Task: estimate the HSE06 on r²SCAN geometries result for an In atom (bonded to 5 O; 2.80 Å from the defect) at an O vacancy holding one H (charge +1; as H on metal; the missing O was bonded to 4 In; nearest metals In at 2.0 Å, In at 2.2 Å, In at 2.8 Å, In at 3.0 Å and In at 3.6 Å) in amorphous In-Zn oxide (In:Zn = 5:1) (remark: such values missed their lab check, which had only other elements; a learned potential made the glass).
Answer: ¹¹⁵In C_Q -458 MHz

Q: What does LAK on r²SCAN geometries give for an In atom (bonded to 5 O; 3.69 Å from the defect) at an O vacancy holding one H (charge -1; as H on metal; the missing O was bonded to 1 In, 1 Ga and 1 Zn; nearest metals Ga at 1.4 Å, In at 1.7 Å, Zn at 2.2 Å, Zn at 3.3 Å and In at 3.5 Å) in InGaZnO4 in the amorphous phase (remark: such values missed their lab check, which had only other elements; a learned potential made the glass; metals trap two of the electrons, and in HSE06 such forms are almost never as stable as charge +1)?
A: The ¹¹⁵In C_Q is 266 MHz.

Q: What does LAK on r²SCAN geometries give for an In atom (bonded to 5 O; to 6 O without the defect; 4.00 Å from the defect) at an O vacancy (charge +2; the missing O was bonded to 3 In; nearest metals In at 2.2 Å, In at 2.9 Å, In at 3.0 Å, Zn at 3.1 Å and Ga at 3.6 Å) in amorphous In-Ga-Zn-O (In:Ga:Zn = 2:1:2) (remark: such values missed their lab check, which had only other elements; a learned potential made the glass; the sign means little, as η is near 1)?
A: The ¹¹⁵In C_Q is 187 MHz.

Task: estimate the r²SCAN with semicore states result for an In atom (bonded to 6 O at 2.08 to 2.27 Å) in amorphous In-Ga-Zn-O (In:Ga:Zn = 1:1:2) (defect-free quenched configuration #1) (remark: such values missed their lab check, which had only other elements; a learned potential made the glass).
Answer: ¹¹⁵In C_Q -177 MHz